{"compound": "film of InGaO3(11-20) on AgGaS2(101)", "method": "r2SCAN+rVV10 with HSE06 band edges", "VBO (InGaO3 relative to AgGaS2) [eV]": -1.99, "CBO (InGaO3 relative to AgGaS2) [eV]": -0.962}
{"compound": "Fm-3m CaF2(110) on Pnma GdGaO3(001)", "method": "r2SCAN+rVV10 with HSE06 band edges", "remark": "4f levels left out", "VBO (CaF2 relative to GdGaO3) [eV]": -2.86, "CBO (CaF2 relative to GdGaO3) [eV]": 0.813}
{"compound": "film of SrSb2O6(10-11) on trigonal SiO2(10-10)", "method": "r2SCAN+rVV10 with HSE06 band edges", "VBO (SrSb2O6 relative to SiO2) [eV]": -0.423, "CBO (SrSb2O6 relative to SiO2) [eV]": -3.43}
{"compound": "film of Li2S(111) on ZnAl2S4(111)", "method": "r2SCAN+rVV10 with HSE06 band edges", "VBO (Li2S relative to ZnAl2S4) [eV]": -0.253, "CBO (Li2S relative to ZnAl2S4) [eV]": 0.660}